- SnV3O9 (Cc, monoclinic): r2SCAN+U (remark: the magnetic order is undecided) magnetic moment per atom 0.08 Bohr magnetons per atom
- Hf3WN6 (Ia-3, cubic): DFT (r2SCAN) magnetic moment per atom 0.00 Bohr magnetons per atom
- ZnAl2SnO5 (P-3, trigonal): r2SCAN+rVV10 atomic volume 11.5 Å³ per atom
- Mn6AlSb (P4/mmm, tetragonal), (112) facet: DFT (r2SCAN) surface energy per unit area 1.21 J/m²
- Cs4AgCu4ZnHf2F24 (C2/m, monoclinic): r2SCAN+U magnetic moment per atom 0.00 Bohr magnetons per atom
- MoSi2O7 (C2, monoclinic), (100) facet: DFT (r2SCAN) surface energy per unit area 1.12 J/m²
- AgAu5Se3 (P-3m1, trigonal): r2SCAN+rVV10 magnetic moment per atom 0.00 Bohr magnetons per atom
- Ca38Mn7Bi15N15 (P4/mmm, tetragonal): r2SCAN+rVV10 computed band gap 0.63 eV
- Zr3C (P-3m1, trigonal): DFT (r2SCAN) atomic volume 19.2 Å³ per atom
- Mo3GeSi5 (P-4m2, tetragonal): DFT (r2SCAN) E_form -0.39 eV atom⁻¹
- Sr4SnO5 (P-1, triclinic): DFT (r2SCAN) magnetic moment per atom 0.00 Bohr magnetons per atom
- BaGe2O4 (P-1): DFT (r2SCAN) computed band gap 3.35 eV
- Ti2W8Fe5 (P42/mnm): DFT-PBEsol bulk modulus B_0 269 GPa
- SnVO4 (Cmmm, orthorhombic): r2SCAN+U mass density 5.91 g/cm^3, decomposition energy (negative if stable) 27 meV per atom
- Mn2Sc2S5 (C2/m, monoclinic): r2SCAN+rVV10 atomic volume 19.3 Å³ per atom
- Ba2TcO4 (I4/mmm, tetragonal): hybrid DFT (HSE06) computed band gap 2.91 eV